r2SCAN+SOC gives a Pb-on-Nb substitution (Pb(Nb)) (5-fold site) in BaNb4O6 (No. 123) (doped with 25% lead) a density of states within about 0.4 eV of the Fermi level of 0.134 states/eV per atom. PBEsol gives a Pd-on-Cu substitution (Pd(Cu)) in TaRhCu4 (No. 216) (doped with 3.12% palladium) a density of states within about 0.4 eV of the Fermi level of 0.427 states/eV per atom.